intermetallic Ru₂NiAl₃ [P3̄m1, trigonal] by PBE => volumetric mass density 7.258 g/cm3, average nearest-neighbour interatomic distance 2.541 Å, lattice constant a 4.200 Å, c-axis length 5.120 Å, mean Ni-site bond distance (CN = 8) 2.571 Å
ZrMo3N4 [Cmmm] by PBE => volumetric mass density 8.515 g/cm3, average nearest-neighbour interatomic distance 2.161 Å, lattice constant a 5.784 Å, b lattice parameter 8.680 Å, c-axis length 3.380 Å, mean Mo-site bond distance (CN = 6) 2.193 Å
ordered InAs₀.₅P₀.₅ [P2₁/m, monoclinic] by PBE => volumetric mass density 4.901 g/cm3, average nearest-neighbour interatomic distance 2.495 Å, lattice constant a 8.689 Å, b lattice parameter 4.288 Å, c-axis length 12.21 Å, angle β between the conventional lattice vectors a and c 90.89 degrees
Zr2GeSi3 [C2] by r2SCAN => volumetric mass density 5.540 g/cm3, average nearest-neighbour interatomic distance 2.673 Å, lattice constant a 5.144 Å, b lattice parameter 8.770 Å, c-axis length 5.186 Å, angle β between the conventional lattice vectors a and c 119.6 degrees